Calculated properties

the gas-phase ligand exchange Ir(acac)(cod) + AlI3 → Ir(cod)I + Al(acac)I2 (acac: acetylacetonate, cod: 1,5-cyclooctadiene) was studied in r²SCAN-D4//ωB97X-D3(BJ) (remark: not checked against measurements), where its ΔHr(T = 298 K) equals -93.8 kJ/mol.
the gas-phase insertion SiCl(CH3)3 + SiF2 → CH3Si(CH3)2SiClF2 was studied in PBE0-D3(BJ)//ωB97X-D3(BJ), where its ΔHr(T = 298 K) equals -139.1 kJ/mol.
the metathesis reaction Mo(CH2CHCH2)4 + AlH3 → MoH(CH2CHCH2)3 + AlH2(CH2CHCH2) in the gas phase was studied in PBE0-D3(BJ)//ωB97X-D3(BJ) (remark: not checked against measurements), where its ΔHr(T = 298 K) equals 8.2 kJ/mol.
the abstraction reaction IrH(CO)4 + O → Ir(CO)4 + OH in the gas phase was studied in CCSD(T)//ωB97X-D3(BJ) (remark: the same calculation in ωB97M-V missed its lab check on transition metals' reaction enthalpies; strong spin-orbit coupling is left out), where its ΔHr(T = 298 K) equals -113.2 kJ/mol.
the metathesis reaction NbI5 + Al(C2H5)3 → Nb(C2H5)I4 + Al(C2H5)2I in the gas phase was studied in r²SCAN-D4//ωB97X-D3(BJ) (remark: not checked against measurements), where its ΔHr(T = 298 K) equals -51.5 kJ/mol.
Within ωB97M-V//ωB97X-D3(BJ), the gas-phase abstraction Mo(PhMe)2 + OH → Mo(cyclo[C(CH2)CHCHCHCHCH])(PhMe) + H2O (remark: this method missed its lab check on transition metals' reaction enthalpies) is found to have a ΔHr(T = 298 K) of -126.4 kJ/mol, a ΔrG(100 °C, 1 bar) of -135.2 kJ/mol, a ΔrG(200 °C, 1 bar) of -137.3 kJ/mol, a ΔrG(300 °C, 1 bar) of -139.4 kJ/mol and a ΔrG(400 °C, 1 bar) of -141.4 kJ/mol.
the Cu(C2H5)(acac) + Al(C2H5)2(acac) product channel of the gas-phase Cu(acac)2 + Al(C2H5)3 reaction (acac: acetylacetonate) was studied in r²SCAN-D4//ωB97X-D3(BJ) (remark: not checked against measurements), where its ΔHr(T = 298 K) equals -112.0 kJ/mol.
Within ωB97M-V//ωB97X-D3(BJ), the reaction of ReF6 with Si2H6 to form Re(SiH3)F5 and SiH3F in the gas phase (remark: not checked against measurements; strong spin-orbit coupling is left out) is found to have a ΔHr(T = 298 K) of -86.1 kJ/mol, a ΔrG(100 °C, 1 bar) of -92.2 kJ/mol, a ΔrG(200 °C, 1 bar) of -93.4 kJ/mol, a ΔrG(300 °C, 1 bar) of -94.4 kJ/mol and a ΔrG(400 °C, 1 bar) of -95.3 kJ/mol.
Within PBE0-D3(BJ)//ωB97X-D3(BJ), the gas-phase ligand exchange Sc(acac)3 + BH3 → ScH(acac)2 + BH2OC(CH3)(CHC(CH3)(O)) (acac: acetylacetonate) (remark: not checked against measurements) is found to have a ΔHr(T = 298 K) of 63.7 kJ/mol.
Within CCSD(T)//ωB97X-D3(BJ), the metathesis reaction Zr(C2H5)Cl3 + Zn(C2H5)2 → Zr(C2H5)2Cl2 + Zn(C2H5)Cl in the gas phase (remark: not checked against measurements) is found to have a ΔHr(T = 298 K) of 35.7 kJ/mol.
Within CCSD(T)//ωB97X-D3(BJ), the oxidative addition reaction RhCl3 + CH4 → RhH(CH3)Cl3 in the gas phase (remark: the same calculation in ωB97M-V missed its lab check on transition metals' reaction enthalpies; a ground state's spin is unsure; a species has a lower, rearranged form; a species is a high-lying triplet, not what would really form) is found to have a ΔHr(T = 298 K) of 85.5 kJ/mol.
Within PBE0-D3(BJ)//ωB97X-D3(BJ), the gas-phase protolysis NbH3Cp2 + N2H4 → NbH2(NH2NH)Cp2 + H2 (remark: the same calculation in ωB97M-V missed its lab check on transition metals' reaction enthalpies) is found to have a ΔHr(T = 298 K) of 37.0 kJ/mol.